- Cu(100) with a terrace Br coverage of 1.0 nm⁻², etch step *Cu + *Br → CuBr(g) (the Cu is an adatom, and takes Br from the terrace), 1.01 nm^2 surface supercell: r2SCAN+rVV10 zero-point correction to the activation barrier 0.00 eV, zero-point correction to the reaction energy (to the separated products) -0.02 eV